Calculations on Al(Me-amd)(CH3) adsorbed on Ru(10-15) (Me-amd: N,N'-dimethylacetamidinate) with RPBE//rev-vdW-DF2 (remark: the same calculation in rev-vdW-DF2 missed its lab check; some starts fell apart, so it may be short-lived) yield a ΔE_form (ref. Al(s), CH4(g), NH3(g), H2(g)) of 3.35 eV.

With rev-vdW-DF2, we obtain for Al_ad on Ni(111) (remark: this method missed its lab check) an E_form relative to bulk Al of -0.64 eV.

With DFT-r2SCAN, we obtain for fluorine incorporated in place of oxygen in the amorphous InGaZnO4 network (O site with Ga, Zn and In neighbors at 1.81, 2.00 and 2.10 Å in the pristine host, Fermi level at the CBM, relative to ½F2 and ½O2) (remark: a learned potential made the glass; not checked against measurements; one site in one model) a defect formation energy E^f[X^q] for q = +1 of -1.03 eV.

With r²SCAN+rVV10//rev-vdW-DF2, we obtain for adsorbed CH2N on Al-terminated RuAl(100) (remark: the same calculation in rev-vdW-DF2 missed its lab check) a formation energy relative to CH4(g), NH3(g) and H2(g) of 1.51 eV.

With rev-vdW-DF2, we obtain for Si-terminated PtSi(011) slab (axes b < a < c) carrying adsorbed CH2CHCH (remark: this method missed its lab check) a ΔE_form (ref. CH4(g) and H2(g)) of 2.00 eV.

Calculations on CH2CH* on Al/Sc-terminated Al3Sc(111) precovered with 13.8 N*/nm² (A = 1.16 nm²) with optB88-vdW//rev-vdW-DF2 (remark: the same calculation in rev-vdW-DF2 missed its lab check on clean surfaces; the surface itself rearranges; the layer rearranges into a higher form than its reference, and a lower one may exist; the layer has a lower arrangement that the search missed; the layer is metastable) yield a ΔE_form (ref. CH4(g) and H2(g)) of 1.20 eV and an adsorption energy penalty vs. the clean surface (positive = weaker binding) of -0.77 eV.

With r²SCAN+rVV10//rev-vdW-DF2, we obtain for CH2CHCHC adsorbed on the Al-terminated (110) surface of γ-TiAl (remark: the same calculation in rev-vdW-DF2 missed its lab check; the slab's lower magnetic state isn't used) a ΔE_form (ref. CH4(g) and H2(g)) of 4.45 eV.

With DFT-HSE06, we obtain for the H interstitial at Si3N4/polar Al0.25Ga0.75N interfaces (1.4 Å into the amorphous Si3N4 from interface 1, the metal face, (0001), of Al0.25Ga0.75N against Si3N4, bonded to 1 N at charge +1, bonded to 1 Si at charge -1, Fermi level at the VBM of Al0.25Ga0.75N, against H2 molecules) (remark: one site in one model; not checked against measurements) an E^f (q = +1) of -2.83 eV.

With RPBE//rev-vdW-DF2, we obtain for c-CH(SiCl)CHCHCHCH on CoSi(100) with mixed Co/Si termination (remark: the same calculation in rev-vdW-DF2 missed its lab check) a formation energy (gas-phase reference states: HCl, SiH4, CH4, H2) of 5.34 eV.

Calculations on adsorbed CH3NCH on Si-terminated CoSi2(111) with optB88-vdW//rev-vdW-DF2 (remark: the same calculation in rev-vdW-DF2 missed its lab check) yield a formation energy relative to CH4(g), NH3(g) and H2(g) of 1.88 eV.

Calculations on Rh(111) with adsorbed Rh(C2H4)(PF3)2 with r²SCAN+rVV10//rev-vdW-DF2 (remark: the same calculation in rev-vdW-DF2 missed its lab check; the slab's lower magnetic state isn't used) yield an E_f [Rh(s)/CH4(g)/HF(g)/PH3(g)/H2(g) references] of -4.51 eV.

Calculations on NH/Ir(111) with 7.8 NH nm⁻² preadsorbed (A = 1.03 nm²) with r²SCAN+rVV10//rev-vdW-DF2 (remark: the same calculation in rev-vdW-DF2 missed its lab check on clean surfaces) yield a ΔE_form (ref. NH3(g) and H2(g)) of 0.98 eV and an adsorption energy penalty vs. the clean surface (positive = weaker binding) of 1.22 eV.

Calculations on TiCl on Si-terminated C54-TiSi2(111) with RPBE//rev-vdW-DF2 (remark: the same calculation in rev-vdW-DF2 missed its lab check) yield an E_form (ref. Ti(s), HCl(g), H2(g)) of -2.18 eV.

Calculations on (N2)_i in a-InGaO (In:Ga = 3:1) (site beside a cavity, molecular N2 when q = 0, no metal–N bond at either end, n-type limit with E_F at the CBM, vs. N2 gas) with DFT-HSE06 (remark: a learned potential made the glass; not checked against measurements; without dispersion; one site in one model) yield a defect formation energy E^f[X^q] for q = 0 of 1.57 eV.

Calculations on a-In-Zn-O (In:Zn = 1:1) containing an F_i defect (fluoride site in the -1 state, F bound to 2 In (2.14, 2.29 Å), E_F at the CB edge, ref. ½F2) with DD-PBE0 (remark: a learned potential made the glass; not checked against measurements; one site in one model) yield a defect formation energy E^f[X^q] for q = -1 of -3.34 eV.

With optB88-vdW//rev-vdW-DF2, we obtain for Mo(110) with adsorbed CH2CHC(O)CCHC (remark: the same calculation in rev-vdW-DF2 missed its lab check) a formation energy relative to CH4(g), H2O(g) and H2(g) of 4.60 eV.

With rev-vdW-DF2, we obtain for CH3C(CH3)CH3 adspecies on the Si termination of tetragonal WSi2(112) (remark: this method missed its lab check) a ΔE_form (ref. CH4(g) and H2(g)) of 1.21 eV.

With rev-vdW-DF2, we obtain for adsorbed Ti(C2H4)I3 on Al-terminated Al3Ti(110) (remark: this method missed its lab check; some starts fell apart, so it may be short-lived) a ΔE_form (ref. Ti(s), CH4(g), HI(g), H2(g)) of -3.80 eV.

With RPBE//rev-vdW-DF2, we obtain for Cu(111) with adsorbed CHOH (remark: the same calculation in rev-vdW-DF2 missed its lab check) a formation energy relative to CH4(g), H2O(g) and H2(g) of 3.11 eV.

With rev-vdW-DF2, we obtain for adsorbed CH3C(CH3)N on Si-terminated TaSi2(10-12) (remark: this method missed its lab check) a formation energy relative to CH4(g), NH3(g) and H2(g) of 1.42 eV.

Calculations on N on O's site in amorphous In-Ga oxide (In:Ga = 1:5) (at an O site originally bonded to Ga at 1.83 Å, Ga at 1.95 Å, Ga at 1.95 Å, Fermi level at the conduction band minimum, against ½N2 and ½O2) with HISS (remark: a learned potential made the glass; not checked against measurements, and a related check on crystals missed; one site in one model) yield a defect formation energy E^f[X^q] for q = +1 of 6.33 eV and a defect formation energy E^f[X^q] for q = -1 of 3.84 eV.

Calculations on N_O in amorphous In-Zn oxide (In:Zn = 2:1) (O site, original bond lengths 1.98 Å (Zn) and 2.12, 2.12, 2.59 Å (In), Fermi energy at the CBM, relative to ½N2 and ½O2) with DD-PBE0 (remark: a learned potential made the glass; not checked against measurements, and a related check on crystals missed; one site in one model) yield a defect formation energy E^f[X^q] for q = +1 of 5.62 eV and a defect formation energy E^f[X^q] for q = -1 of 4.03 eV.

With DFT-r2SCAN, we obtain for a substitutional nitrogen impurity (N_O) in amorphous In-Ga-Zn-O of composition In:Ga:Zn = 1:3:2 (O site, original bond lengths 1.82 Å (Ga) and 1.99, 2.00, 2.02 Å (Zn), Fermi energy at the CBM, relative to ½N2 and ½O2) (remark: a learned potential made the glass; not checked against measurements, and a related check on crystals missed; a single hole may be bound too weakly; one site in one model) a defect formation energy E^f[X^q] for q = 0 of 4.73 eV.

Calculations on a substitutional fluorine impurity (F_O) in amorphous In-Ga-Zn-O of composition In:Ga:Zn = 3:2:1 (O site, original bond lengths 1.97 Å (Ga) and 2.12, 2.19, 2.22 Å (In), Fermi energy at the CBM, relative to ½F2 and ½O2) with DFT-HSE06 (remark: a learned potential made the glass; not checked against measurements; one site in one model) yield a defect formation energy E^f[X^q] for q = +1 of -1.09 eV and a defect formation energy E^f[X^q] for q = -1 of 1.71 eV.

Calculations on atomic O adsorbed on Si-terminated MnP-type RhSi(011) (axes b < a < c) with RPBE//rev-vdW-DF2 (remark: the same calculation in rev-vdW-DF2 missed its lab check) yield a ΔE_form (ref. H2O(g) and H2(g)) of 0.43 eV.

Calculations on a substitutional fluorine impurity (F_O) in amorphous In-Ga-Zn-O of composition In:Ga:Zn = 3:1:2 (replacing O that had bonds to Ga (1.85 Å), Zn (2.02 and 2.05 Å) and In (2.11 Å), n-type limit (E_F at CBM), ½F2 and ½O2 reservoirs) with DD-PBE0 (remark: a learned potential made the glass; not checked against measurements; one site in one model; the ion has left its site, so it's more like an interstitial near a neutral vacancy; includes a lasting rearrangement of the glass) yield a defect formation energy E^f[X^q] for q = -1 of 0.40 eV.

With DD-PBE0, we obtain for self-trapped holes (a peroxide at charge +2) in amorphous In-Ga oxide (In:Ga = 1:2) (on atoms within a few Å of an O site at the top of the valence band, originally bonded to Ga at 1.80 Å, In at 2.13 Å, In at 2.20 Å, Fermi level at the conduction band minimum, against the perfect film) (remark: a learned potential made the glass; not checked against measurements, and a related check on crystals missed; one site in one model) a defect formation energy E^f[X^q] for q = +2 of 4.29 eV.

Calculations on Mo(HBr)NBr/β-Mo2N(001) (mixed Mo/N termination) with optB88-vdW//rev-vdW-DF2 (remark: the same calculation in rev-vdW-DF2 missed its lab check; some starts fell apart, so it may be short-lived) yield a ΔE_form (ref. Mo(s), HBr(g), NH3(g), H2(g)) of -1.95 eV.

With DD-PBE0, we obtain for an intact N2 molecule in the interstitial space of amorphous In–Ga–Zn oxide (In/Ga/Zn = 1/1/2) (mean for sites next to voids, Fermi energy at the conduction band edge, with respect to gaseous N2) (remark: a learned potential made the glass; not checked against measurements; without dispersion) a defect formation energy E^f[X^q] for q = 0 of 1.09 eV.